DFT results

Calculations on an O atom (bonded to 1 In, 1 Ga and 1 Zn; to 1 In, 2 Ga and 1 Zn without the defect; 2.37 Å from the defect) at an O vacancy (charge 0; the missing O was bonded to 1 In and 2 Ga; nearest metals Ga at 1.1 Å, Ga at 1.7 Å, In at 2.6 Å, In at 3.0 Å and Zn at 3.3 Å) in non-crystalline In–Ga–Zn oxide with [In]:[Ga]:[Zn] = 2:1:1 with LAK on r2SCAN geometries (remark: such values missed their lab check; a learned potential made the glass) yield a ¹⁷O C_Q of 2.80 MHz.